[EAM (force field)] Cu2AgAl in Fm-3m: elastic constant C11 = 86.25 GPa, elastic constant C12 = 110.1 GPa, elastic constant C44 = 49.46 GPa